Simulation summary

the (10$\bar{1}$0) trigonal ordered Ba$_{0.5}$Sr$_{0.5}$ surface (P$\bar{3}$m1) (film thickness 7.4 Å) was studied in r2SCAN+SOC (remark: doubtful), where its electronic density of states near the Fermi level (within about 0.2 eV) equals 2.024 states/eV per atom.